## Ti$_6$SiC$_2$F$_6$ [#162]
LDA results
remark: doubtful: it includes the strain energy of another functional's geometry
formation enthalpy: -2.28 eV per atom

## ZrNiGa [#189]
MS-B86bl results
remark: doubtful: it includes the strain energy of another functional's geometry
formation enthalpy: -0.72 eV per atom

## ZrNbCN [#99]
r2SCAN results
formation enthalpy: -1.21 eV per atom

## Ti$_6$NbVCo$_8$ [#139]
PET-OMat-S (machine-learned potential) results
formation enthalpy: -0.31 eV per atom

## Nb$_3$Ge$_2$ [#127]
mBEEF results
remark: doubtful: it includes the strain energy of another functional's geometry
formation enthalpy: -0.49 eV per atom

## Ca$_2$FeO$_3$Br [#129]
r²SCAN+D3(BJ) results
remark: not the ground state
formation enthalpy: -2.56 eV per atom

## Cs2NiCl5 [I4mm]
vdW-DF2 results
remark: doubtful: it includes the strain energy of another functional's geometry
formation enthalpy: -1.55 eV per atom

## TaSn$_2$Se$_6$ [#12]
HSE06+D3(BJ) results
remark: doubtful: it includes the strain energy of another functional's geometry
formation enthalpy: -0.53 eV per atom

## Ni$_5$Ge [#65]
MACE-MPA-0 (machine-learned potential) results
formation enthalpy: -0.16 eV per atom

## LaScNi$_2$Si$_2$ [#164]
r²SCAN+rVV10 results
formation enthalpy: -0.85 eV per atom

## BaMgZn$_2$Ga$_2$ [#164]
SevenNet-0 (machine-learned potential) results
formation enthalpy: -0.33 eV per atom

## MgCdZnO$_3$ [#10]
PBEsol+D3(BJ) results
remark: doubtful: it includes the strain energy of another functional's geometry
formation enthalpy: -1.70 eV per atom

## Hf$_6$MnZn$_5$ [#71]
r²SCAN+rVV10 results
remark: doubtful: it includes the strain energy of another functional's geometry
formation enthalpy: -0.22 eV per atom

## TiWCo$_4$Ru$_2$Al$_4$ [#25]
BEEF-vdW results
remark: doubtful: it includes the strain energy of another functional's geometry
formation enthalpy: -0.49 eV per atom

## Sc$_4$GaAlN$_2$ [#187]
HSE06 results
remark: doubtful: it includes the strain energy of another functional's geometry
formation enthalpy: -1.27 eV per atom

## BaAgBiS3 [P2_1/m, No. 11]
PBEsol results
formation enthalpy: -0.94 eV per atom

## RhCo$_3$ [#194]
MS-PBEl results
remark: doubtful: it includes the strain energy of another functional's geometry
formation enthalpy: 0.01 eV per atom

## Cd$_3$Hg$_2$Se$_5$ [#44]
HSE06 results
formation enthalpy: -0.57 eV per atom

## Hf$_4$Pt$_4$AlInSb$_2$ [#82]
LAK results
remark: doubtful: it includes the strain energy of another functional's geometry
formation enthalpy: -1.06 eV per atom

## PbS2 [Pa-3]
mBEEF results
remark: doubtful: it includes the strain energy of another functional's geometry
formation enthalpy: -0.33 eV per atom

## BaPb$_3$ [#166]
optB88-vdW results
remark: doubtful: it includes the strain energy of another functional's geometry
formation enthalpy: -0.40 eV per atom
expt.: formation enthalpy = -42 kcal/mol (298 K)

## InSbTe$_2$ [#11]
BEEF-vdW results
formation enthalpy: -0.16 eV per atom

## Pt$_2$Cu$_{13}$ [#2]
HSE06 results
remark: doubtful: it includes the strain energy of another functional's geometry
formation enthalpy: -0.08 eV per atom

## Cu$_4$Tl$_3$InTe$_8$ [#5]
PBEsol results
formation enthalpy: -0.11 eV per atom